DFT results

PBEsol on HSE06 geometries predicts that Pt on Si's site next to interstitial H in diamond cubic Si (space group Fd-3m) (charge 0, spin 1/2, about Cs symmetry, nucleus: Si with 4 Si at 2.35 to 2.36 Å, 5.94 Å from the atom with the most spin, mean of 2 alike) (remark: the isotropic part lacks core polarization) has a ²⁹Si Fermi contact term of -21.5 MHz and a ²⁹Si anisotropic HFCC A_aniso (A∥ = A_iso + 2A_aniso) of -4.19 MHz.